compound & space group & system & theory & remark & maximum atom-resolved spin moment [μB] \\
\hline
(100) Li$_{3}$UO$_{4}$ surface & I4/mmm & slab thickness = 11.1 Å & GGA-PBEsol & - & 0.908 \\
wurtz-stannite AgCd$_{2}$GaS$_{4}$ & - & S-site Bi (site 3 of 3), substitution level 1/16 & r²SCAN & doubtful: differences from other cells or methods may come from unequal k-meshes, smearings or other settings & 0.253 \\
Ti$_{2}$MnTe$_{6}$ & - & nanosheet & HISS & - & 3.960 \\
SrMnF$_{5}$ & C2/c & - & GAM & not the ground state & 3.807 \\
ScVAsPO8 & Cm & - & TASK & - & 1.987 \\
KLiMnCl6 & P312 & - & optPBE-vdW & - & 2.835 \\
calcite-type FeBO3 & R-3c & neutral O vacancy, 40-atom cell & GGA-PBEsol & doubtful: the result may have an error that comes from the set-up or the analysis & 3.546 \\
MoGaO$_{4}$ & I4$_{1}$md & - & MS-PBEl & - & 0.879 \\
KNaEuNbO$_{5}$ & P4/nmm & - & GAM & - & 6.277 \\
TaMo$_{2}$CrN$_{2}$ & P4mm & Ta-site Nb, substitution level 1/4 & HSE & doubtful & 2.455 \\
CoS2O6F2 & P-3 & sheet, 2 layers & LDA+U & - & 2.655 \\
CsCr$_{5}$S$_{8}$ & C2/m & - & r²SCAN & not the ground state & 2.927 \\
Y$_{6}$IrO$_{12}$ & R$\bar{3}$ & - & optB88-vdW & - & 1.553 \\
(100) NpRu$_{2}$Si$_{2}$ surface & I4/mmm & slab thickness = 6.2 Å & DFT-LDA & doubtful: the result may have an error that comes from the set-up or the analysis & 3.513 \\
Fe$_{11}$Si$_{5}$ & Pm$\bar{3}$m & Fe-site Mo (next to 3 Fe and 5 Si), substitution level 1/22 & HSE & - & 3.126 \\
zinc metavanadate (ZnV$_{2}$O$_{6}$) & Amm2 & neutral O monovacancy (1-fold site), supercell of 36 atoms & r²SCAN & doubtful & 0.964 \\